First-principles data

We ran HSE06 on a (110)-oriented surface of SrHN in I4mm, tetragonal (10.6 Å thin film) and found that its surface energy γ is 0.19 J m⁻².
We ran LDA on a (100)-oriented surface of MgPdGa in Pnma, orthorhombic (5.8 Å thin film) (remark: doubtful: it includes the strain energy of another functional's geometry) and found that its surface energy γ is 1.33 J m⁻².
When the (11-20) surface of LiZrSe2 in P-3m1 (11.0 Å film) is calculated with PET-OMAD-S (machine-learned potential), the surface energy γ is 0.80 J m⁻².
We ran rev-vdW-DF2 on a (0001)-oriented surface of TaAlSi in P3₂12, trigonal (9.0 Å thin film) (remark: doubtful: it includes the strain energy of another functional's geometry) and found that its surface energy γ is 2.23 J m⁻².
We ran r²SCAN on a (0001)-oriented surface of Cs₂TaBr₆ in P3̄m1, trigonal (18.8 Å thin film) and found that its surface energy γ is 0.05 J m⁻².
When the (11-20) surface of InGa4PSb4 in R3m (4.3 Å film) is calculated with r²SCAN, the surface energy γ is 0.39 J m⁻².
When a (101̄0)-oriented surface of La₄AgZn₂Al in R3̄m, rhombohedral (4.6 Å thin film) is calculated with r2SCAN+SOC (remark: doubtful: it includes the strain energy of another functional's geometry), the surface energy γ is 0.93 J m⁻².
When a (100)-oriented surface of YGeS in I4/mmm, tetragonal (7.5 Å thin film) is calculated with PBEsol, the surface energy γ is 1.15 J m⁻².